First-principles data

Mg2CdCaSe4 [Cm], on the lattice of Mg2CdCaS4 / SCAN / hole eff. mass (directional harmonic avg.) 0.612 mₑ
Pb3ZrTi2O9 [Pmm2] / PBE (remark: doubtful) / hole eff. mass (directional harmonic avg.) 0.589 mₑ
Zn₅S₃SeTe [Imm2, no. 44], (001) biaxial strain, ε = -1% / LAK (remark: doubtful) / hole eff. mass (directional harmonic avg.) 0.493 mₑ
γ-SnF2 [P41212], +1.5% uniaxial strain along [001] / PBEsol / hole eff. mass (directional harmonic avg.) 1.721 mₑ / total energy per atom referenced to zero strain 0.127 meV per atom / axial stress under uniaxial loading (tensile positive) 0.468 GPa